{"compound": "Ni2Fe3Ta", "space_group": "Fmm2", "method": "PBEsol", "longitudinal acoustic velocity (polycrystalline average) [km s⁻¹]": 5.260, "aggregate shear-wave velocity V_S [km s⁻¹]": 2.465, "Θ_D (elastic) [K]": 358.8}
{"compound": "Al2Ga2Cd3ZnCa2", "space_group": "C2", "method": "PBEsol", "longitudinal acoustic velocity (polycrystalline average) [km s⁻¹]": 4.319, "aggregate shear-wave velocity V_S [km s⁻¹]": 2.355, "Θ_D (elastic) [K]": 283.6}